Calculations on an In atom (neighbours O at 2.16, 2.17, 2.18, 2.19, 2.21 and 2.21 Å; nearest metal Ga at 2.96 Å; 3.85 Å from the defect) at interstitial H (charge 0; as H on metal; nearest metals Zn at 1.8 Å, Zn at 2.3 Å, In at 3.2 Å, Ga at 3.2 Å and In at 3.3 Å) in amorphous InGaZnO4 with LAK on r2SCAN geometries (remark: a learned potential made the glass; the structure isn't a minimum in HSE06; the isotropic part lacks core polarization; this form is never the stable one in HSE06) yield a Fermi contact term for ¹¹⁵In of -19.3 MHz, an A_min(¹¹⁵In) (hyperfine principal value of smallest magnitude) of -18.7 MHz, an intermediate-magnitude principal value of the ¹¹⁵In hyperfine tensor of -19.3 MHz and a principal value of A(¹¹⁵In) with the largest magnitude of -19.8 MHz. Calculations on an adlayer of HCOO on Ir(111) (1.03 nm² cell) with rev-vdW-DF2 yield a Φ at 1.0 adsorbates per nm² of 5.28 eV, a Δq_Bader per adsorbate (mean, negative for electron gain) at 1.0 nm⁻² of -0.48 e, a Φ at 2.9 adsorbates per nm² of 4.58 eV, a Δq_Bader per adsorbate (mean, negative for electron gain) at 2.9 nm⁻² of -0.49 e, a Φ at 4.8 adsorbates per nm² of 4.04 eV and a Δq_Bader per adsorbate (mean, negative for electron gain) at 4.8 nm⁻² of -0.48 e. Calculations on the elementary step *BN → *B + *N on the Al/Co-terminated (110) surface of CoAl with rev-vdW-DF2 (remark: this method missed its lab check) yield an intrinsic activation energy of the surface step, from the adsorbed reactant of 1.50 eV. Calculations on an ordered monolayer of the alcohol C8H18O (R-OH → RO* + ½ H2, R = octyl) on clean ruthenium (0001) surface with r2SCAN+rVV10 on rev-vdW-DF2 geometries (remark: this kind of calculation missed its lab check) yield a molecular areal density of lowest energy per molecule (candidates 3.97, 4.54 and 5.29) of 4.54 molecules/nm². Calculations on a Si interstitial in Si (most stable configuration of each charge state) with DD-r2SCAN yield a relaxation volume (charge state -1, electron reservoir at the VBM) of 11.0 Å³, a relaxation volume at charge -1, Fermi level at the bottom of the conduction band of 13.7 Å³, a minimum dE_f/dε over defect orientations for biaxial tensile strain in the (001) plane, q = -1, E_F at the VBM of -100 meV/%, a (dE_f/dε_∥)_max over orientations, (001) biaxial strain, tension positive, q = -1, E_F = E_VBM of -57 meV/%, a minimum ∂E_form/∂ε over orientations, uniaxial tension along [110] with lateral relaxation, charge state -1, Fermi level at E_v of -88 meV/% and a maximum strain derivative of the defect formation energy over orientations, uniaxial tension along [110], charge state -1, Fermi level at the VBM of 35 meV/%. Calculations on ZrO2:(In,Ta) in the polar Pca2₁ phase, on 3.12% and 3.12% of cation sites respectively (σ = 0, Zr30InTaO64 SQS (one configuration), homogeneous P reversal through Pbcm, O anions traversing the metal planes) with HSE06 on r2SCAN+rVV10 geometries (remark: not checked against measurements) yield an energy barrier for polarization reversal of 163.9 meV per formula unit. With HISS, we obtain for Hg on C's site in C in Fd-3m (net spin 2 μB at charge 0 and 1 μB at charge -1) (remark: the spin is unsure; such values missed their lab check) a FWHM at 0 K of the luminescence from electron capture by a centre of charge 0 of 0.17 eV and a luminescence band width at 0 K for capture of a hole by the defect with charge -1 of 0.17 eV. With B2GP-PLYP-D3(BJ)//ωB97X-D3(BJ), we obtain for gaseous Cu(acac)(CNMe) (name: (acetylacetonato)(methyl isocyanide)copper) (remark: not checked against measurements; the double hybrid and the other functionals disagree) an ionisation energy (vertical) of 8.31 eV and an adiabatic ionisation potential (AIP) of 7.67 eV. With PBEsol ΔSCF on r2SCAN geometries, we obtain for a complex of a H interstitial and Cl substituting for S in 2H-MoS2 in P63/mmc (2H polytype, at the measured lattice, charge 0, atom: S with 3 Mo at 2.38 to 2.42 Å, 3.7 Å from the defect) (remark: such values missed their lab check, which had only other elements) a S 2p XPS chemical shift relative to the defect-free host of -0.16 eV. With RPBE on r2SCAN+rVV10 geometries, we obtain for Re (single atom) / free-standing pristine 1L 1T-ZrS2 (remark: not checked against measurements) an E_b for penetration through the sheet, from the landing site of 1.51 eV. Calculations on the gas-phase reaction Ge(NHMe)4 → Ge(NHMe)3 + NHMe with PBE0-D3(BJ) (remark: not checked against measurements) yield a bond dissociation energy at 298 K (as an enthalpy) of 315.5 kJ/mol and a ΔrS(298 K, 1 bar) of 190 J/(mol K). With ωB97M-V//ωB97X-D3(BJ), we obtain for the gas-phase ion-pair formation e⁻ + Al(nBu)Cl2 → AlCl2⁻ + nBu⁺ (rearranged) + e⁻ (remark: not checked against measurements) a thermochemical threshold at 0 K of 8.05 eV. With a collision-limit estimate on ωB97M-V//PBE0-D3(BJ), we obtain for the gas-phase reaction Rh(MeCp)(CO)2 → Rh(CO)2 + MeCp (remark: not checked against measurements; unsure, as CCSD(T) disagrees) a log10(k∞,max/s⁻¹) at 200 °C of -19.0, a log10(k∞,max/s⁻¹) at 300 °C of -12.1 and a log10(k∞,max/s⁻¹) at 400 °C of -7.2. With PBE0-D3(BJ)//ωB97X-D3(BJ), we obtain for the gas-phase reaction e + RuO2(OH)2 → RuO(OH)2 + O⁺ + 2e (remark: not checked against measurements; a ground state's spin is unsure) a thermochemical threshold at 0 K of 17.77 eV. Calculations on wurtzite AlN with 12.5% Li and 12.5% P on the cation sublattice (no applied stress, one SQS realization with cell contents Al36Li6P6N48, uniformly poled (one domain)) with r2SCAN (remark: not checked against measurements) yield an e33 piezoelectric coefficient of 1.44 C/m2, an e31 piezoelectric coefficient of -0.56 C/m2, an e15 piezoelectric coefficient of -0.31 C/m2 and an e31,eff of a substrate-clamped thin film of -1.08 C/m2. With r2SCAN+rVV10 on rescaled rev-vdW-DF2 geometries, we obtain for Ru in place of one Mo atom in the top plane of the Mo(110) surface (remark: the same calculation in rev-vdW-DF2 missed its lab check on pure metals) a Ru_Mo defect formation energy with chemical potentials from solid Ru and solid Mo of -0.01 eV and a solute segregation energy (zero at the corresponding site 4.4 Å deep, negative where this site is more stable) of -0.63 eV. Calculations on the reaction SiH2(g) + H* → SiH3* (insertion in a surface bond) at a surface C atom at a step's edge on H-covered (0001) surface of the 4H polytype of SiC, with bilayer steps (2.62 nm² surface cell) with ωB97M-V//r2SCAN+rVV10 with a CCSD(T) cluster correction (remark: not checked against measurements; a barrierless path may exist) yield an energy barrier measured from the adsorbed state of 0.84 eV, a reverse reaction barrier of 2.87 eV and a maximum uphill energy along the reaction pathway, from any state to any later one of 0.84 eV. With LAK on r2SCAN geometries, we obtain for an H atom (no metal; nearest O at 2.44 and 2.65 Å; H at 0.748 Å) at an O vacancy holding two H (charge +1; as H2; the missing O was bonded to 1 In, 1 Ga and 1 Zn; nearest metals Ga at 2.0 Å, Zn at 2.0 Å, In at 2.9 Å, Ga at 3.1 Å and Ga at 3.2 Å) in amorphous InGaZnO_x (In/Ga/Zn molar ratio 1/2/1) (remark: not checked against measurements; a learned potential made the glass; this form is never the stable one in HSE06) a ¹H a_iso of 45.3 MHz, a ¹H HFCC (smallest-magnitude principal component) of 42.7 MHz, a principal value of A(¹H) with the second-largest magnitude of 44.5 MHz and a strongest principal hyperfine coupling to the hydrogen-1 nucleus of 48.7 MHz. With r2SCAN, we obtain for Te-doped t-ZrO2 (P42/nmc, 12.5% Te on cation sites) (cell and ions relaxed to zero stress, single Zr28Te4O64 SQS cell) (remark: the same calculation in r2SCAN+rVV10 missed its lab check; the tetragonal cell has distorted in this method) an energy relative to the polar orthorhombic Pca2_1 phase of 60.7 meV per formula unit. Calculations on the reaction cyclo[C(CHC)CCCHCH]* → cyclo[CCCCHCH]* + CHC* on Al-terminated RuAl(100) with harmonic transition-state theory on rev-vdW-DF2 (remark: this method missed its lab check on barriers) yield a log10 of the rate constant of the forward reaction in s⁻¹ at 200 °C of -5.1, a log10 of the rate constant of the forward reaction in s⁻¹ at 300 °C of -2.0, a log10 of the rate constant of the forward reaction in s⁻¹ at 400 °C of 0.3 and a log10 of the reverse rate constant in s⁻¹ at 300 °C, per site at unit coverages of 7.2. With PBEsol on rescaled r2SCAN geometries, we obtain for a free-standing 0.61 nm diameter [111] nanowire of Al3Sc in Pm-3m (12 atoms per repeat, as Al9Sc3, 300 K, current along the wire) (remark: not checked against measurements; functionals differ widely on its moments) a G_ball (ΔE_F = -0.2 eV) of 3.53 G₀, a G_ball (ΔE_F = -0.1 eV) of 2.99 G₀, a G_ball (ΔE_F = +0.1 eV) of 1.89 G₀ and a G_ball (ΔE_F = +0.2 eV) of 4.17 G₀. Calculations on an O atom (bonded to 3 In and 1 Zn; 3.26 Å from the defect) at an O vacancy (charge +2; the missing O was bonded to 3 In; nearest metals In at 2.2 Å, In at 2.4 Å, In at 2.6 Å, In at 3.2 Å and Zn at 3.3 Å) in amorphous In-Zn oxide (In:Zn = 2:1) with HSE06 on r2SCAN geometries (remark: such values missed their lab check; a learned potential made the glass; the sign means little, as η is near 1) yield a nuclear quadrupole coupling constant C_Q of ¹⁷O of 1.86 MHz. With HISS, we obtain for a complex of a H interstitial and N substituting for O in monoclinic HfO2 in P21/c (O site with Hf coordination number 3 and average bond distance 2.08 Å, supercell moment 1 μB for charge +3, 0 μB for charge +2, metastable atomic arrangement for charge +2) (remark: one charge is never the lowest (negative U); it has rearranged away from the named sites; the pair isn't bound at some charges) a total mass-weighted distortion ΔQ (+3/+2) of 4.58 amu^½ Å and a largest atomic displacement between the +3 and +2 charge states of 0.40 Å. Calculations on gaseous Hacac (name: acetylacetone (enol)) with PBE0-D3(BJ)//ωB97X-D3(BJ) (remark: not checked against measurements; more diffuse functions might bind the anion more; the ion is at best metastable) yield a vertical detachment energy of the anion of 0.12 eV.